Simulation summary

| formula | system | functional | remark | result |
|---|---|---|---|---|
| (001)-oriented polar orthorhombic Hf0.5Zr0.5O2 (space group Pca2_1) between short-circuited (110)-oriented molybdenum electrodes | 8 cation planes thick, ordered alloy, bcc Mo strained to fit the film, abrupt single-domain model, polarization counted from cubic fluorite, with Ti in place of all the outermost cations at its top interface, at the bottom electrode | LDA on r2SCAN+rVV10 geometries | the same calculation in r2SCAN+rVV10 missed its lab check; includes any change in the interface's bonding | electron barrier with polarization pointing away from the electrode minus that with it pointing toward the electrode 0.24 eV |
| slab of Pca2_1 Hf0.5Zr0.5O2(001) in contact on both sides with the (001) surface of short-circuited tungsten electrodes | monodomain ferroelectric 8 cation layers thick, bcc W strained to be commensurate with it, ordered cation sublattice, sharp interfaces, zero of polarization at cubic fluorite | r2SCAN+rVV10 | this method missed its lab check; the electrode is strained by up to 5.2%; includes any change in the interface's bonding | electron barrier with polarization pointing away from the electrode minus that with it pointing toward the electrode -0.20 eV; thick-film-scaled ΔΦB for electrons (P away from electrode − P toward electrode) -0.19 eV; effective screening length of the metal–ferroelectric interface -0.015 Å |
| a shorted capacitor of polar (Pca21) Hf0.5Zr0.5O2 (001) between Ti-ended TiN(111) electrodes | 8 cation planes thick, ordered alloy, at -1% biaxial strain, rock-salt TiN strained to fit the film, abrupt single-domain model, polarization counted from cubic fluorite | RPBE on r2SCAN+rVV10 geometries | the same calculation in r2SCAN+rVV10 missed its lab check; includes any change in the interface's bonding | electron barrier with polarization pointing away from the electrode minus that with it pointing toward the electrode 0.09 eV |